First-principles data

optB86b-vdW on r²SCAN geometries gives dissolved Ir in W (space group Im-3m) (remark: the same calculation in r2SCAN missed its lab check on differences between solutes) an equilibrium activation energy of diffusion by vacancies, from its most stable site of 4.22 eV.
harmonic transition-state theory on RPBE//rev-vdW-DF2 gives the reaction Ru(tmm)(CO)3* → Ru(CH2C(CH)CH2)(CO)3* + H* on Ru(10-15) precovered with 2.4 tmm per nm² (1.69 nm² cell, tmm: trimethylenemethane) (remark: a ligand is bound by another atom than usual; the barrier may be far too high, as the path may not begin at the reactant's lowest pose; may be too fast, as any rise to the separated fragments isn't counted; the reactant is unbound in this method, so this means little) a log10 of the forward rate constant in s⁻¹ (200 °C) of 7.3, a log10 of the forward rate constant in s⁻¹ (300 °C) of 8.6 and a log10 of the forward rate constant in s⁻¹ (400 °C) of 9.5.
DFT (r2SCAN) gives an O atom (bonded to 3 Ga; to 2 Ga and 1 Zn without the defect; 1.87 Å from the defect) at an O vacancy (charge +2; the missing O was bonded to 2 Ga and 1 Zn; nearest metals Ga at 2.0 Å, Ga at 2.3 Å, Zn at 2.5 Å, Ga at 3.1 Å and Ga at 3.4 Å) in a-GaZnO (Ga:Zn = 2:1) (remark: such values missed their lab check; a learned potential made the glass; includes a lasting rearrangement of the glass) a quadrupole coupling C_Q of ¹⁷O of 5.89 MHz and a field-gradient asymmetry η of 0.31.
PBEsol ΔSCF on r²SCAN+rVV10 geometries predicts that an S atom (bonded to H and C, and to Zr of the surface; donating an H bond to O) of intact adsorbed MeSH on monoclinic ZrO<sub>2</sub>(-111) hydroxylated to 4.5 bridged OH groups/nm² (coverage 0.75 × 10¹⁴ cm⁻²) (remark: its lab check passed, but had no case like this; at best metastable, as a reacted form is lower) has a core-level S 2p3/2 binding energy (from the vacuum level of the adsorbate-free surface, calibrated to one measured line) of 168.49 eV.
PBEsol on HSE06 geometries gives an O vacancy with added H (charge +3; 4.6 Å into the amorphous SiO2 from the interface; nearest its centre are O at 1.0 Å, H at 1.7 Å and Si at 2.0 Å) in a stack of amorphous SiO2 on amorphous InGaZnO4 (model 2) (remark: atoms' shifts narrowly missed their lab check; one small model of the interface; includes a wider rearrangement of the stack; atoms move off their sites; the passivant doesn't stay bonded at the defect) an initial-state O 1s binding-energy shift caused by the defect (one atom 1.0 Å from the defect's centre) of 1.41 eV, an initial-state Si 2p binding-energy shift caused by the defect (one atom 2.0 Å from the defect's centre) of 1.79 eV, an initial-state O 1s binding-energy shift caused by the defect (one atom 2.3 Å from the defect's centre, the lower in value of 2 sorts there) of 1.97 eV, an initial-state O 1s binding-energy shift caused by the defect (one atom 2.3 Å from the defect's centre, the higher in value of 2 sorts there) of 3.86 eV, an initial-state O 1s binding-energy shift caused by the defect (one atom 2.5 Å from the defect's centre) of 1.54 eV and an initial-state Si 2p binding-energy shift caused by the defect (one atom 2.7 Å from the defect's centre) of 2.23 eV.
optB88-vdW//rev-vdW-DF2 predicts that the reaction Cu(hfac)(vtms)* → Cu(CF3C(O)CC(CF3)O)(vtms)* + H* on Al/Cu-terminated η2-CuAl(001) (axes b < c < a) (hfac: hexafluoroacetylacetonate, vtms: vinyltrimethylsilane, SiC5H12) (remark: this method puts whole depositions too far uphill) has a reaction energy (each species adsorbed separately) of 1.07 eV.
DFT (r2SCAN) predicts that a hafnium–phosphorus defect pair (Hf<sub>Si</sub>–P<sub>Si</sub>) in beta-silicon nitride (space group P6<sub>3</sub>/m, hexagonal) (net charge -3 e) (remark: such values missed their lab check) has an initial-state Si 2p binding-energy shift from the perfect crystal (one atom 3.7 Å from the defect's centre) of -1.17 eV, an initial-state Si 2p binding-energy shift from the perfect crystal (one atom 3.9 Å from the defect's centre) of -1.00 eV, an initial-state N 1s binding-energy shift from the perfect crystal (one atom 4.0 Å from the defect's centre) of -2.22 eV and an initial-state Si 2p binding-energy shift from the perfect crystal (one atom 4.7 Å from the defect's centre) of -2.07 eV.
optB86b-vdW on r²SCAN geometries gives vacancy-mediated tantalum diffusion in tetragonal niobium trialuminide (space group I4/mmm, tetragonal) (occupying the Al lattice site, associated with a missing Al atom) (remark: not checked against measurements; an upper bound; activation energies built on it missed their lab check) a migration barrier (within the (001) plane) of 1.20 eV, a upper bound on the migration barrier (in all three dimensions) of 1.71 eV and a top of the highest hop in which the guest moves (above the lowest guest-vacancy pair) of 1.04 eV.
r²SCAN+rVV10 gives wurtzite GaN with 8.33% of the anions replaced by P (supercell of Ga<sub>48</sub>P<sub>4</sub>N<sub>44</sub>, σ<sub>ij</sub> = 0 for all components) a volume per cation site of 23.81 Å³, a c/a ratio of 1.629 and a mean internal parameter u of 0.3766.
DD-PBE0 on HSE06 geometries predicts that a zinc atom occupying an aluminum lattice site (Zn<sub>Al</sub>) in wurtzite aluminum nitride (charge 0, spin 1/2, about C3v symmetry, nucleus: Al with 4 N at 1.87 to 1.90 Å, 1.9 Å from the atom with the most spin, mean of 3 alike) has a quadrupole coupling eQVzz/h of ²⁷Al of 4.86 MHz and a net spin on the atom (in its Voronoi cell) of -0.003 electrons.
RPBE//rev-vdW-DF2 gives SiH<sub>3</sub>N(CH<sub>3</sub>)<sub>2</sub> on Ni/Si-terminated NiSi(111) with preadsorbed Cp (1.9 nm⁻²) (surface cell area 1.54 nm²) (remark: the same calculation in rev-vdW-DF2 missed its lab check on clean surfaces; an adsorbed state may be short-lived) an adsorption energy (negative if bound) of 0.47 eV.
ωB97M-V/SMD//B3LYP-D4 gives the Si(OH)<sub>3</sub>-OSi(OH)<sub>2</sub>F cluster (model of SiO<sub>2</sub>) at the intermediate of its aqueous Si-O bond cleavage by water with help from H<sub>3</sub>PO<sub>4</sub> (3 further explicit waters, etchant at 1 mol/L, associative path; at this point: adduct) a Si-O Wiberg bond order (bond to the leaving group) of 0.66, an intrinsic atomic orbital charge on the central Si of 1.90 e and an intrinsic atomic orbital charge on the leaving O of -1.02 e.